compound  symmetry  case  method  remark  isotropic ⁸⁹Y hyperfine coupling a [MHz]  axial ⁸⁹Y hyperfine coupling b (A∥ = a + 2b) [MHz]
cubic yttrium sesquioxide  Ia-3  Ca(Y)-F(O) complex, charge +1, spin 1/2, on the Y site with 6 O at a mean 2.28 Å, about C1 symmetry, nucleus: Y with 6 O at 2.16 to 2.55 Å, 2.55 Å from the atom with the most spin  HSE06  the isotropic part lacks core polarization  9.13  -2.04